1. TaOI3 (tantalum oxytriiodide) in C2/m: r2SCAN+D3(BJ) average distance between Ta and its 2 nearest neighbours 1.935 Å